Calculated properties

We ran PBEsol on HgBeTe2 (space group I-42d) (temperature: 300) and found that its phonon contribution to the thermal conductivity along c at 300 K (Peierls–Boltzmann equation, GGA-PBEsol) is 2.02 W/(m·K).